Computed values

At the DFT (r2SCAN) level, the (401̄) surface of Mn₂Ba₂As₂O (C2/m) shows a surface energy of 0.6 J/m2. At the G0W0 from r2SCAN (with r2SCAN's spin-orbit coupling added) level, MgBeSn2P4 (I-4) shows a theoretical least direct gap by G0W0 with spin-orbit coupling of 2.07 eV and a theoretical excess of the least direct gap over the band gap by G0W0 with spin-orbit coupling of 0.05 eV.